First-principles data

AgAlS2 in P3m1, -0.5% biaxial strain in the (10-10) plane by HSE06 -> lowest optical phonon frequency at Γ (imaginary shown as negative) 34.76 1/cm
Fe<sub>2</sub>Co in Fd-3m, at the lattice parameters of Fe<sub>2</sub>Pd by r²SCAN -> lowest optical phonon frequency at Γ (imaginary shown as negative) -42.57 1/cm
ordered Cd<sub>0.6</sub>Zn<sub>0.4</sub>S<sub>0.2</sub>Te<sub>0.8</sub> in Cm, (010) biaxial strain, ε = -1.2% by Stillinger-Weber (force field) -> lowest optical phonon frequency at Γ (imaginary shown as negative) 57.74 1/cm
Nb<sub>8</sub>Pd in I4/mmm by MACE-MPA-0 (machine-learned potential) -> lowest optical phonon frequency at Γ (imaginary shown as negative) 98.87 1/cm
ZrTiSe2Te2 in P3m1, -1% uniaxial strain along [11-20] by r²SCAN+D3(BJ) -> lowest optical phonon frequency at Γ (imaginary shown as negative) 24.26 1/cm
VRuNi in P-6m2 by HISS -> lowest optical phonon frequency at Γ (imaginary shown as negative) -156.2 1/cm
IrRh<sub>2</sub>Pt in I-4m2 by HSE06 -> lowest optical phonon frequency at Γ (imaginary shown as negative) 140.5 1/cm
InGa<sub>4</sub>AlP<sub>6</sub> in P3m1 by PET-MAD-S 1.6 (machine-learned potential) -> lowest optical phonon frequency at Γ (imaginary shown as negative) 42.92 1/cm, directionally averaged lattice thermal conductivity κ<sub>L</sub> at 300 K 38.40 W/(m·K), in-plane (⊥ c) lattice thermal conductivity at 300 K 45.12 W/(m·K), lattice contribution to the c-axis thermal conductivity at 300 K 24.97 W/(m·K), mean κ<sub>lat</sub> of the monoisotopic crystal at T = 300 K 39.53 W/(m·K)
AcCuSO<sub>6</sub> in P312 by HSE06 -> lowest optical phonon frequency at Γ (imaginary shown as negative) 111.5 1/cm
CaYAg<sub>2</sub>Ga<sub>4</sub> in Amm2 by PET-OMat-S (machine-learned potential) -> lowest optical phonon frequency at Γ (imaginary shown as negative) 69.85 1/cm
SrZn2GaSi in I4mm, +0.8% uniaxial strain along [100] by MACE-MPA-0 (machine-learned potential) -> lowest optical phonon frequency at Γ (imaginary shown as negative) 56.99 1/cm
K4AgCl5 in R-3m by PBEsol -> lowest optical phonon frequency at Γ (imaginary shown as negative) 39.75 1/cm, relative permittivity ε<sub>r</sub> (electronic contribution, averaged over directions) 2.762, isotropically averaged refractive index n(λ → ∞) 1.662, birefringence (n<sub>e</sub> − n<sub>o</sub>) -0.062
Na<sub>2</sub>PbHgCl<sub>6</sub> in R3, ε_[1-100] = +1.5%, uniaxial by r²SCAN -> lowest optical phonon frequency at Γ (imaginary shown as negative) 51.19 1/cm, relative permittivity ε<sub>r</sub> (electronic contribution, averaged over directions) 3.508, isotropically averaged refractive index n(λ → ∞) 1.873
Ag2Al2Se2TeS in P1, at 4 GPa by r²SCAN -> lowest optical phonon frequency at Γ (imaginary shown as negative) 32.25 1/cm, relative permittivity ε<sub>r</sub> (electronic contribution, averaged over directions) 6.566, isotropically averaged refractive index n(λ → ∞) 2.562
Ra2ZrSnO6 in Fm-3m, +2% biaxial strain in the (001) plane, other dimensions held by PBEsol -> lowest optical phonon frequency at Γ (imaginary shown as negative) 83.43 1/cm, relative permittivity ε<sub>r</sub> (electronic contribution, averaged over directions) 4.852, isotropically averaged refractive index n(λ → ∞) 2.203, birefringence (n<sub>e</sub> − n<sub>o</sub>) -0.001
ScPdAg in Cmcm by PET-MAD-S 1.6 (machine-learned potential) -> lowest optical phonon frequency at Γ (imaginary shown as negative) 61.14 1/cm
MgO (magnesium monoxide) in P6<sub>3</sub>mc, at the lattice parameters of ZnO by PBEsol -> lowest optical phonon frequency at Γ (imaginary shown as negative) 46.51 1/cm
YCu2Al3 in P6/mmm by PBEsol -> lowest optical phonon frequency at Γ (imaginary shown as negative) 123.1 1/cm
Se4O9 in R-3 by rVV10 -> lowest optical phonon frequency at Γ (imaginary shown as negative) 49.72 1/cm
Na2HfBr6 in C2/m by PBEsol -> lowest optical phonon frequency at Γ (imaginary shown as negative) 32.48 1/cm, relative permittivity ε<sub>r</sub> (electronic contribution, averaged over directions) 3.556, isotropically averaged refractive index n(λ → ∞) 1.886
ordered ZnS<sub>0.4</sub>Se<sub>0.2</sub>Te<sub>0.4</sub> in Cm, (001) biaxial strain, ε = +2% by HSE06 -> lowest optical phonon frequency at Γ (imaginary shown as negative) 54.68 1/cm
Mg3Hg2Se5 in I-4m2 by PBEsol -> lowest optical phonon frequency at Γ (imaginary shown as negative) 19.84 1/cm
ordered Cd<sub>0.5</sub>Hg<sub>0.25</sub>Zn<sub>0.25</sub>Se<sub>0.75</sub>S<sub>0.25</sub> in Pmm2, (001) biaxial strain, ε = -1.2% by PBEsol -> lowest optical phonon frequency at Γ (imaginary shown as negative) 21.18 1/cm
YZrCu<sub>2</sub>Al<sub>2</sub> in P-6m2, at the lattice parameters of YZrCu<sub>2</sub>Ga<sub>2</sub> by PET-MAD-S 1.6 (machine-learned potential) -> lowest optical phonon frequency at Γ (imaginary shown as negative) 119.8 1/cm
Ca<sub>2</sub>PtPd in Fm-3m by LDA -> lowest optical phonon frequency at Γ (imaginary shown as negative) 73.62 1/cm
Sr<sub>6</sub>S<sub>5</sub>Se in C2/m by PBEsol -> lowest optical phonon frequency at Γ (imaginary shown as negative) 97.01 1/cm, relative permittivity ε<sub>r</sub> (electronic contribution, averaged over directions) 4.942, isotropically averaged refractive index n(λ → ∞) 2.223
NaLiSc2Te4 in I-4 by PBEsol -> lowest optical phonon frequency at Γ (imaginary shown as negative) 33.76 1/cm, relative permittivity ε<sub>r</sub> (electronic contribution, averaged over directions) 5.666, isotropically averaged refractive index n(λ → ∞) 2.380, birefringence (n<sub>e</sub> − n<sub>o</sub>) 0.028
ordered HgS<sub>0.25</sub>Se<sub>0.25</sub>Te<sub>0.5</sub> in I-42m, ε_[110] = -1.2%, uniaxial by Stillinger-Weber (force field) -> lowest optical phonon frequency at Γ (imaginary shown as negative) 56.99 1/cm
CaCd<sub>7</sub>O<sub>8</sub> in P3m1 by r²SCAN -> lowest optical phonon frequency at Γ (imaginary shown as negative) 46.09 1/cm
TiCuAl<sub>2</sub> in P4/mmm, at the lattice parameters of ScCuAl<sub>2</sub> by HISS -> lowest optical phonon frequency at Γ (imaginary shown as negative) 113.1 1/cm
MgLu<sub>2</sub>IrO<sub>6</sub> in R-3 by PBEsol -> lowest optical phonon frequency at Γ (imaginary shown as negative) 104.6 1/cm
MoNi<sub>3</sub> in Pm-3n by PBEsol -> lowest optical phonon frequency at Γ (imaginary shown as negative) 106.8 1/cm